Computed values

[SOGGA] TiMnCo₄Sn₂ (space group P4/nmm, No. 129), superlattice, 2/2 stacking: mean atomic volume = 13 Å^3/atom
[DFT-PBEsol] MgCdScN (space group P2/m), 1 + 1 superlattice: mean atomic volume = 18 Å^3/atom
[DFT-r2SCAN] VPdPt (space group Pmmm, No. 47), superlattice, 1/1 stacking: mean atomic volume = 14 Å^3/atom
[DFT-PBEsol] TaTiIr₂Rh₂Zn₂ (space group P4̄m2, No. 115), superlattice, 2/2 stacking: mean atomic volume = 14 Å^3/atom
[r2SCAN+D3(BJ)] FeB-type zirconium monogermanide: mean atomic volume = 19 Å^3/atom
[DFT (LDA)] ZnCdSb₂P₂ (space group Pm, No. 6), superlattice, 2/2 stacking: mean atomic volume = 21 Å^3/atom
[r2SCAN+rVV10] Mo₄Co₂CuNi (space group Pmm2, No. 25), superlattice, 1/1 stacking: mean atomic volume = 13 Å^3/atom
[EAM (force field)] Ni₃Au (space group C2/m, No. 12): mean atomic volume = 12 Å^3/atom